- amorphous 4:1:1 indium-gallium-zinc oxide, O atom (neighbours Ga at 1.79 Å (which has 4 O), Zn at 1.90 Å (4 O), In at 2.06 Å (6 O)), quenched structure 1, no defects, broadening of 1 eV, energy axis shifted so the ZnO peak matches experiment: r²SCAN with a full core hole (remark: such values missed their lab check; a learned potential made the glass) O K-edge onset energy (σ = 0.25 Mb) 532.49 eV, centre of gravity of the oxygen K-edge X-ray absorption spectrum over 528–548 eV 538.79 eV, O K-edge XANES peak energy (peak 1 of 3) 534.3 eV, energy of the 2nd of 3 maxima in the oxygen K-edge X-ray absorption spectrum 539.0 eV, oxygen K-edge NEXAFS peak position (3rd peak out of 3) 543.5 eV
- H_i defect in amorphous In-Ga-Sn oxide, cation ratio In:Ga:Sn = 4:1:1, charge -1, hydroxyl O bonded to Sn at 2.15 Å and In at 2.24 and 2.26 Å, next O at 2.74 Å from H: DFT (r2SCAN) (remark: a learned potential made the glass; this method's wavenumbers just missed their lab check) O-H stretching vibration wavenumber without anharmonic correction 3114 cm-1, O-H bond length 0.991 Å, net charge on H by Bader partitioning 0.48 e
- amorphous SiO2 with 4.1 OH per nm², reaction OH* + EtOH → OEt* + H2O (EtOH = ethanol), 1.45 nm² cell, gas at 10 Pa: transition-state theory on r²SCAN+rVV10 (remark: this method missed its lab check on sticking probabilities; a higher saddle may lie on the way; one patch of a glass that a learned potential made; the saddle covers only part of the step; the slab has a lower form) log10 of the site-normalised net rate (s⁻¹) at 150 °C, parallel reactions not considered -4.1, log10 of the site-normalised net rate (s⁻¹) at 250 °C, parallel reactions not considered -3.5, log10 of the site-normalised net rate (s⁻¹) at 350 °C, parallel reactions not considered -3.2, log10 of the site-normalised net rate (s⁻¹) at 450 °C, parallel reactions not considered -2.9
- the reaction AlCl* + H* → Al* + HCl* on Al/Ir-terminated IrAl(110): rev-vdW-DF2 (remark: this method puts whole depositions too far uphill) reaction energy E_rxn, non-interacting separate adsorbates 2.41 eV